Simulation summary

trigonal YTlPbI6 (P312); r2SCAN+SOC (remark: doubtful); CBM effective mass 1.00 m0